rev-vdW-DF2 predicts that CCCHCHCHCO adsorbed on the Ir(100) surface has a closest C(ads)–Ir(surf) contact of 1.97 Å, a closest O(ads)–Ir(surf) contact of 2.21 Å, a maximum C-C bond length within the adsorbate of 1.49 Å and an adsorbate C–O bond length of 1.37 Å.